First-principles data

vdW-DF2 gives trigonal ZnHg3S2Te2 in No. 156 a ΔEf of -0.30 eV atom⁻¹. PET-MAD-S 1.6 (machine-learned potential) predicts that rhombohedral TcCsI6 in No. 166 has a ΔEf of -0.58 eV atom⁻¹. PET-OMat-S (machine-learned potential) gives trigonal SnNiAg2 in No. 156 an elastic stiffness constant C44 of 19.59 GPa, a Poisson's ratio νH in the Hill approximation of 0.415, an aggregate compressional wave velocity VP of 3.312 km/s, a transverse acoustic velocity vT in polycrystalline form of 1.260 km/s and a Debye temperature derived from elastic moduli of 162.2 K. rev-vdW-DF2 predicts that Al3B3N5As in Cm has an atomic volume of 12.5 Å3/atom. HSEsol gives LiScSe2 in P3m1 a theoretical energy gap of 2.26 eV. HSE06 gives trigonal TlHgCsCl6 in No. 149 (+2% uniaxial strain parallel to [11-20]) an atomic volume of 35.7 Å3/atom. HSE06@PBE gives defect chalcopyrite Ga2HgSe4 in No. 82 (+2% uniaxial strain parallel to [001]) a theoretical energy gap of 1.76 eV. In experiments on unstrained Ga2HgSe4 (defect chalcopyrite, I-4), the band gap is 1.95 eV (298 K). PBEsol gives orthorhombic Ni4Pt2FeMn in No. 25 (+1.6% biaxial strain in (001), no Poisson relaxation) (remark: doubtful) a strain energy per atom of 8.565 meV per atom. r²SCAN gives hexagonal Laves phase Co3Mn2Ge a transverse acoustic velocity vT in polycrystalline form of 2.785 km/s and a Debye temperature derived from elastic moduli of 396.9 K. PET-OMAD-S (machine-learned potential) gives rhombohedral ordered C3Ge1.5Si2.5 in No. 160 an atomic volume of 12.5 Å3/atom. HSE06+D3 predicts that tetragonal SrSb4O6Br2 in No. 139 (-0.75% isotropic strain within the (001) plane) has a theoretical smallest valence-to-conduction band gap at the same k-point of 1.639 eV, a strain energy per atom of 1.332 meV per atom and a ⟨σ∥⟩ (tension positive) of -1.529 GPa. r²SCAN predicts that Zr3Bi2Sb in Cmcm (-1.5% uniaxial strain along [010]) has an atomic volume of 24.6 Å3/atom. HSE06 predicts that Mn4OsGe in Cmmm (remark: doubtful) has a ΔEf of 0.15 eV atom⁻¹. PET-MAD-S 1.6 (machine-learned potential) gives tetragonal Li2Ba2STeF2 in No. 99 a ΔEf of -2.70 eV atom⁻¹. r²SCAN predicts that monoclinic Al2WTi2 in No. 12 has a shortest Ti–X distance (X in the first shell) of 2.686 Å and a first-shell Ti bond distance (max.) of 3.337 Å. PBEsol predicts that trigonal Mn2PbSeTe2 in No. 156 (remark: not the ground state) has a ΔEf of -0.01 eV atom⁻¹. optPBE-vdW gives trigonal Mo3S2Te4 in No. 156 (pressure: 3 GPa) an atomic volume of 22.8 Å3/atom. r²SCAN predicts that tetragonal Co4MoTi5 in No. 123 has an atomic volume of 13.5 Å3/atom. PBEsol gives hexagonal Al3Co2RhHf3 in No. 189 a ΔEf of -0.65 eV atom⁻¹. HSE06+D3 predicts that C3H4I2O2 in P21/c has a lattice parameter a of 12.78 Å, a b of 6.647 Å, a unit-cell edge length c of 8.968 Å, a crystal density of 2.901 g/cm³, an avg. NN distance rNN of 1.291 Å and a lattice angle β of the conventional cell of 101.6 °. TM gives MnFe3PtNi in Pmm2 (remark: doubtful) a theoretical energy gap of 0.00 eV. r2SCAN+D3(BJ) gives Ti2Sn3S2Se8 in P3m1 (remark: doubtful: the gap is so narrow that the bands may be inverted) a mh* (harmonic average over directions) of 0.173 mₑ. SevenNet-0 (machine-learned potential) gives tetragonal SnV2BaO6 in No. 123 a bulk modulus B0 of 153 GPa. r2SCAN+SOC predicts that PbTe in Pm-3m (at 4.5 GPa) has a density of states within about 0.2 eV of the Fermi energy of 0.662 states/eV per atom and an avg. Fermi velocity vF of 5.969 10⁵ m/s. PBEsol gives trigonal MnLaSbO6 in No. 149 (+1% isotropic strain within the (0001) plane) a maximum local spin moment of 2.702 μ_B, a magnetocrystalline anisotropy K per atom (K > 0 for an easy axis) of 0.003 meV per atom, a K_MCA (> 0 for an easy axis) of 0.042 MJ/m³, an element-resolved orbital moment for the most magnetic element of -0.023 μ_B, a strain energy per atom of 2.100 meV per atom and a ⟨σ∥⟩ (tension positive) of 2.747 GPa. r²SCAN predicts that tetragonal ReMo4 in No. 87 has an atomic volume of 15.5 Å3/atom. r²SCAN gives CdO in Fm-3m (+1.6% biaxial strain in the (001) plane) a crystal density of 7.956 g/cm³, an avg. NN distance rNN of 2.327 Å, a shortest O–X distance (X in the first shell) of 2.327 Å, a first-shell O bond distance (max.) of 2.400 Å and a strain along the (001) plane normal of -1.511 %. In the lab, unstrained CdO (Fm-3m) shows a density of 8.15 g/cm³ (293 K, crystalline). r²SCAN predicts that monoclinic Ni4TiZrHfAs3P in No. 6 (-2% isotropic strain within the (001) plane) has a lattice parameter a of 6.142 Å, a b of 3.634 Å, a unit-cell edge length c of 7.243 Å, a crystal density of 8.301 g/cm³, an avg. NN distance rNN of 2.400 Å and a shortest As–X distance (X in the first shell) of 2.318 Å. PBEsol predicts that orthorhombic ordered Hg0.25Zn0.75S in No. 38 (chemically ordered, Ima2) has an atomic volume of 20.7 Å3/atom. SCAN0 gives tetragonal SiSe2 in No. 122 a theoretical energy gap of 4.03 eV. Experiment gives SiSe2 (phase not stated) a band gap of 2.4 eV. SevenNet-0 (machine-learned potential) predicts that Sn2GeS3 in C2/c has a ΔEf of -0.33 eV atom⁻¹. PBEsol predicts that CsRbPdSi2 in P3m1 has a crystal density of 3.037 g/cm³, an avg. NN distance rNN of 2.721 Å, a lattice parameter a of 6.001 Å, a unit-cell edge length c of 6.680 Å and a mean first-shell distance ⟨R⟩ for the Si site of 2.128 Å.